Computed values

Calculations on orthorhombic BaPd(010)/hexagonal TaB₂(101̄1) with r²SCAN+rVV10 yield a work of separation of 1.35 J/m², a shortest distance across of 2.87 Å and a contact potential of -2.39 eV.

Calculations on cubic VH₂(111)/hexagonal AlN(101̄0) with r²SCAN+rVV10 yield a shortest distance across of 2.02 Å and an interface dipole of 0.52 eV.